amorphous In-Ga-Zn oxide (In:Ga:Zn = 1:3:2), Zn atom (bonded to 4 O; 3.19 Å from the defect) at interstitial H (charge -1; as a hydroxyl; nearest metals Zn at 2.2 Å, Ga at 2.5 Å, Ga at 2.7 Å, In at 2.8 Å and Ga at 3.0 Å); LAK on r2SCAN geometries (remark: such values missed their lab check; a learned potential made the glass; it may ionize in a larger cell; metals trap two of the electrons, and in HSE06 such forms are almost never as stable as charge +1; includes a lasting rearrangement of the glass); quadrupole coupling C_Q of ⁶⁷Zn: 27.2 MHz
Si44N62H26 supercell representing amorphous SiN:H with 20 at% H, reaction Si-H + NH3 → Si-NH2 + H2 of one molecule with one Si-H bond, one 1.48 Å bond sampled as typical, leaving H initially bonded to 1 Si, attacked Si lying 1.48 Å from its H neighbour and 1.71, 1.75 and 1.75 Å from its three N neighbours; r2SCAN+rVV10 (remark: the glass is a bond-switching model; the highest of 2 saddles; rough, as the saddle's unstable mode wasn't resolved); zero-point correction to the transition-state energy (relative to the free gas and the empty glass): 0.13 eV
a-Al2O3 (7.2 OH/nm²), reaction O-H* + Mo(NtBu)2(NMe2)2 → O-Mo(NtBu)2(NMe2)* + HNMe2 (Mo(NtBu)2(NMe2)2 = bis(tert-butylimido)bis(dimethylamido)molybdenum) at a full inhibitor layer of acetylacetone (enol) (bound by Hacac + OH* → C5H7O2* + H2O; 3.6 per nm²), less one molecule per cell,, surface cell area 1.11 nm², p = 10 Pa; transition-state theory on r2SCAN+rVV10 (remark: not checked against measurements; a lower path may exist; crowded by its periodic images; one patch of a glass that a learned potential made; the slab has a lower form; with estimated vibrations); log10 of the net rate per site in s⁻¹, ignoring competing reactions (150 °C): -18.1; log10 of the net rate per site in s⁻¹, ignoring competing reactions (250 °C): -16.1; log10 of the net rate per site in s⁻¹, ignoring competing reactions (350 °C): -14.7
amorphous HfO2 with 6.7 OH per nm², reaction MoCl5 → MoCl4* + Cl* at a full inhibitor layer of butylphosphonic acid (bound by BuPO3H2 + OH* → PC4H10O3* + H2O; 3.3 per nm²), 1.19 nm² cell; HSE06-D3(BJ)//r2SCAN+rVV10 (remark: not checked against measurements; one patch of a glass that a learned potential made); reaction energy (from the separated reactants to the adsorbed products): -0.54 eV
hexagonal InAs [P63mc], IDB* inversion domain boundary on (10-10), periodic images 30 Å apart; r2SCAN meta-GGA (remark: not checked against measurements; a shift away from the gap comes only from the repetition); calculated band gap narrowing: -0.027 eV; valence band edge relative to the perfect crystal's: -0.010 eV; conduction band edge relative to the perfect crystal's: 0.017 eV
gas-phase ion-pair formation e⁻ + In(SiMe3)Cl2 → InCl2⁻ + SiMe3⁺ + e⁻; ωB97M-V//ωB97X-D3(BJ) (remark: not checked against measurements); thermochemical threshold energy at 0 K: 5.66 eV
gas-phase dissociation Hacac → CH3C(O)CHC(CH2)OH + H, parent molecule: acetylacetone (enol); B2GP-PLYP-D3(BJ)//ωB97X-D3(BJ) (remark: not checked against measurements); bond dissociation energy at 0 K: 3.86 eV
an isolated pair of neutral Al and As atoms, lowest electronic state found, relative to the separate atoms; scalar-relativistic PBE0 (remark: not checked against measurements); interaction energy (1.8 Å apart): 0.508 eV; interaction energy (2 Å apart): -1.328 eV; interaction energy (2.2 Å apart): -2.019 eV
dissociative electron attachment to gas-phase IrOBr4 yielding IrOBr3⁻ + Br; PBE0-D3(BJ)//ωB97X-D3(BJ) (remark: not checked against measurements); thermochemical threshold energy at 0 K: -2.42 eV
Al(CH3CH(CH2)CH3)2Br* decomposition to Al(CH3CH(CH2)CH3)2* + Br* on the Al termination of Al3Ta(110); RPBE//rev-vdW-DF2 (remark: this method puts whole depositions too far uphill); reaction energy (each species adsorbed separately): 0.14 eV
(010) 180° domain wall in orthorhombic Pca21 Hf0.5Zr0.5O2, with the tetragonal pattern reversed and the polar layers shifted by half a cell, cations ordered in planes that alternate along c, at -2% biaxial strain across the polar axis; LDA on r2SCAN+rVV10 geometries (remark: not checked against measurements); wall energy: 322.8 mJ/m²; barrier for the whole wall to move one step (with oxygen staying in its cation tetrahedron): 235.0 mJ/m²
the gas-phase reaction TeCl(SH) → TeCl + SH; PBE0-D3(BJ) (remark: not checked against measurements; spin-orbit coupling is treated only roughly); bond dissociation enthalpy at 298 K: 225.3 kJ/mol; reaction entropy at 298 K and 1 bar: 127 J/(mol K)
gaseous SMe⁺, triplet, cation of: methanethiyl radical; ωB97X-D3(BJ); zero-point energy: 0.968 eV; lowest harmonic wavenumber: 784 cm-1; highest harmonic wavenumber: 3081 cm-1
amorphous In2O3, O atom (of a hydroxyl; neighbours In at 2.18 Å (which has 5 O), In at 2.20 Å (6 O), In at 2.25 Å (5 O); H at 0.972 Å; 0.97 Å from the defect) at interstitial H (charge +1; as a hydroxyl; nearest metals In at 2.6 Å, In at 2.6 Å, In at 2.7 Å, In at 3.1 Å and In at 3.3 Å), 1 eV broadening, energy scale calibrated to ZnO's measured peak; r2SCAN with half a core hole (remark: such values missed their lab check; a learned potential made the glass); onset of the O K-edge absorption (where the cross-section reaches 0.25 Mb): 533.97 eV; centroid of the O K-edge absorption (over 528 to 548 eV): 539.91 eV; peak energy of the O K-edge absorption (1st of 2 peaks): 539.0 eV; peak energy of the O K-edge absorption (2nd of 2 peaks): 546.2 eV
silanol-terminated (101) alpha-cristobalite SiO2 with 4.9 Q³ Si-OH sites per nm², ordered monolayer of the silanetriol C6H8O3Si (O-H* + R-Si(OH)3 → O-Si(OH)2R* + H2O, R = phenyl); optB88-vdW on rev-vdW-DF2 geometries (remark: this kind of calculation missed its lab check; the silanes aren't cross-linked; at one density or more, includes a rearrangement of the surface); packing density with the lowest energy per molecule (out of 2.45 and 4.9): 2.45 molecules/nm²
gas-phase dissociative electron attachment e⁻ + PH2Me → PH2⁻ + CH3; CCSD(T)//ωB97X-D3(BJ) (remark: not checked against measurements); thermochemical threshold energy at 0 K: 1.76 eV
clean Ru(0001), reaction Ru(acac)2(CO)2 → C12H13O6Ru* + H* (by C-H scission; Ru(acac)2(CO)2 = bis(acetylacetonato)dicarbonylruthenium), surface cell area 1.57 nm², p = 10 Pa; transition-state theory on optB88-vdW//r2SCAN+rVV10 (remark: r2SCAN+rVV10 missed its lab check on sticking probabilities; with estimated vibrations); log10 of the reverse rate constant in s⁻¹ (250 °C): 3.4; log10 of the reaction probability per collision (250 °C): 0.0
clean Ir(111), surface Ir atom (bonded to 9 Ir, and to Ge of the adsorbate; 0.1 Å above the adsorbate-free surface's top heavy atom) beside the adsorbed product of the step GeH4 → GeH3* + H*, areal coverage of 0.98 per square nanometer; PBEsol ΔSCF on r2SCAN+rVV10 geometries (remark: its lab check passed, but had no case like this; the product may have lower forms); core-level Ir 4f7/2 binding energy (from the Fermi level, calibrated to one measured line): 60.41 eV; core-level Ir 4f7/2 binding-energy shift (relative to the substrate's own line): -0.40 eV
gas-phase reaction GaI3 → GaI2 + I; r2SCAN-D4//PBE0-D3(BJ) (remark: not checked against measurements); bond dissociation enthalpy at 298 K: 257.5 kJ/mol
vdW bilayer with a WSe2 lower layer and a MoSSe upper layer (inner S, central Mo, outer Se) stacked AbA BaB, stacking notation starts at the bottom, capitals mark anions, common in-plane lattice imposed on the layers; DFT-LDA (remark: not checked against measurements); interlayer spacing between the facing atomic planes: 2.977 Å; electrostatic potential step (vacuum above minus below): 556.6 mV; interlayer shear mode of rigid layers: 19.9 cm-1; interlayer breathing mode of rigid layers: 32.5 cm-1
clean Si-Co-Si trilayer-terminated CoSi2(111), surface Si atom (bonded to 3 Co and 2 Si, and to C and W of the adsorbate; 0.1 Å below the adsorbate-free surface's top heavy atom) beside intact adsorbed W(CO)6, areal coverage of 0.91 per square nanometer; r2SCAN+rVV10 (remark: partly dissociated, with a bond stretched by over 18%; at best metastable, as a reacted form is lower); shortest bond length Si-Co: 2.22 Å; longest bond length Si-Co: 2.26 Å; shortest bond length Si-Si: 2.52 Å; longest bond length Si-Si: 2.62 Å; bond length Si-C (to the adsorbate): 2.17 Å; bond length Si-W (to the adsorbate): 2.60 Å
H-terminated Si(001)-(2×1) with one subsurface Ge atom directly below the reaction site, reaction H* + H* → H2(g) (recombinative desorption) at neighbouring atoms of two dimers in one row (Si-H and Si-H), 2.36 nm² slab cell; RPBE//r2SCAN+rVV10 (remark: not checked against measurements); reaction energy (to the separated products): 2.10 eV; reaction energy (to the adsorbed products, before desorption): 2.12 eV; desorption energy of the gaseous product: -0.02 eV
amorphous InGaZnO4 (cooled at 270 K/ps), Zn atom (bonded to 4 O at 1.90 to 2.01 Å) (the lower in coupling of 2 such), defect-free, quenched sample 5; LAK on r2SCAN geometries (remark: such values missed their lab check; a learned potential made the glass); quadrupole coupling C_Q of ⁶⁷Zn: -17.8 MHz
GaF3(01-12) at its fivefold site, ligand transfer F* + Al(CH3)3 → CH3* + AlF(CH3)2, which hands CH3 to a top Ga atom (originally bonded to 5 F), 2.01 nm² cell; r2SCAN+rVV10 (remark: not checked against measurements); reaction energy (from the separated reactants to the separated products): -0.55 eV; reaction energy (from the separated reactants to the adsorbed products, before desorption): -2.56 eV; desorption energy of the gaseous product: 2.01 eV
HCO* dissociation to CO* + H* on the NiSi(111) surface exposing both Ni and Si; rev-vdW-DF2 (remark: this method missed its lab check; a much lower path may exist); activation barrier from the adsorbed reactant: 1.47 eV
clean 2×1-reconstructed Si(001) surface, band of the Si-O stretch of OH bonded to Si (mixed with the motion of the slab's own bonds; bend of OH bonded to Si; the higher in wavenumber of 2 such; one mode per cell) at the reacting site after the step H2O(g) → OH* + H* (at the two atoms of one dimer (bare Si and bare Si)), lateral cell size 2.4 nm²; DFT (PBEsol) (remark: the product may have lower forms); harmonic wavenumber: 860 cm-1
gas-phase reaction Co(acac)(C2H4)2 → Co(acac)(C2H4) + C2H4, acac: acetylacetonato; a collision-limit estimate on r2SCAN-D4//PBE0-D3(BJ) (remark: not checked against measurements; a ground state's spin is unsure); log10 of an upper bound on the high-pressure rate constant in s⁻¹ (200 °C): 10.8; log10 of an upper bound on the high-pressure rate constant in s⁻¹ (300 °C): 12.1; log10 of an upper bound on the high-pressure rate constant in s⁻¹ (400 °C): 13.0
β-phase Ga2O3 (C2/m) at a doping level of 3.2×10²¹ cm⁻³ (W substituting for 8.33% of the Ga atoms), periodic neutral impurity centers of C1h symmetry, 6 O in the first coordination shell, pristine r2SCAN lattice vectors, non-SOC calculation; HSE06 on r2SCAN geometries (remark: not checked against measurements); band velocity relative to the undoped band's (corrected for the array's band folding, conduction band, at the level that one electron per dopant would reach): 0.95; spectral weight kept by the unfolded band (conduction band, at the level that one electron per dopant would reach): 92 %; share of the band on W (conduction band, at the level that one electron per dopant would reach): 3.1 %; share of the band on the replaced atom before doping (conduction band, at the level that one electron per dopant would reach): 4.1 %
reaction cyclo[CH(SiI3)CHCHCHCH]* → cyclo[CH(SiI2)CHCHCHCH]* + I* on Si-terminated C49-TiSi2(021) (axes a < c < b); r2SCAN+rVV10//rev-vdW-DF2 (remark: not checked against measurements); reaction energy (each species adsorbed separately): -1.09 eV
O vacancy with added H and OH near the interface of amorphous SiO2 on amorphous InGaZnO4 (model 2), distance from interface 1 into the amorphous SiO2: 5.7 Å; r2SCAN meta-GGA (remark: one site in one model; a lower structure may be missing; not checked against measurements); passivation reaction energy (negative if exothermic) exchanging atoms with H2 molecules and O2 molecules (Fermi level at mid-gap of amorphous InGaZnO4): -4.32 eV; passivation reaction energy (negative if exothermic) from H2O (Fermi level at mid-gap of amorphous InGaZnO4): -1.83 eV
gas-phase conversion of SiH2Cl2 to SiH2ClNHNH2 via protonolysis by N2H4 with release of HCl; ωB97X-D3(BJ); activation entropy at 298 K and 1 bar (from separated reactants, singlet path): -158.5 J/(mol K); zero-point contribution to the activation enthalpy (from separated reactants, singlet path): -4.4 kJ/mol
a-Si2N2O with NH2, OH and NH surface densities of 1.7, 3.4 and 3.4 nm⁻², reaction O-H* + SiHCl3 → O-SiHCl2* + HCl, surface cell area 1.18 nm², p = 10 Pa; transition-state theory on r2SCAN+rVV10 (remark: not checked against measurements; its edge-sharing tetrahedra may be unusually reactive; one patch of a glass that a learned potential made; the adsorbed by-product has given its proton to another atom; the slab has a lower form); Arrhenius activation energy of desorption of the gaseous product (250 °C): 0.67 eV; log10 of the prefactor of desorption of the gaseous product in s⁻¹ (250 °C): 16.0; log10 of the rate constant of desorption of the gaseous product in s⁻¹ (250 °C): 9.6